Computed values

Compound & Space group & Method & Result \\
\hline
cubic double perovskite barium yttrium niobate & - & DFT-PBE & lowest optical phonon frequency at Γ (imaginary shown as negative) -87.72 1/cm; average high-frequency dielectric constant 4.801; n$_∞$ (orientational average) 2.191; double refraction (n$_e$ − n$_o$) 0.000 \\
TaWMoP$_3$ & No. 156 & MACE-MPA-0 (machine-learned potential) & E$_{form}$ -0.63 eV per atom \\